First-principles data

compound & system & functional & remark & local s spin magnetization inside the PAW sphere [electrons] & p-orbital spin population in the atom's PAW sphere [electrons] & d-projected spin population within the atomic PAW sphere [electrons] \\
\hline
low-density non-crystalline InGaZnO₄ (mass density 4.75 g/cm³) & In atom (neighbours O at 2.07, 2.08, 2.12, 2.17 and 2.22 Å; nearest metal Ga at 2.84 Å; 5.06 Å from the defect) at an O vacancy (charge +1; the missing O was bonded to 1 In and 2 Ga; nearest metals In at 1.7 Å, Ga at 1.8 Å, Ga at 2.3 Å, Ga at 3.2 Å and Ga at 3.6 Å) & LAK on r2SCAN geometries & a learned potential made the glass; this form is never the stable one in HSE06 & 0.010 & 0.006 & 0.001 \\